monoclinic ZrO₂, Os_{Zr} defect, +3 charge state, S = 1/2, symmetry close to C1 by r2SCAN on HSE06 geometries => net spin on all the O atoms 0.36 electrons, net spin on all the Os atoms 0.62 electrons, net spin on all the Zr atoms 0.02 electrons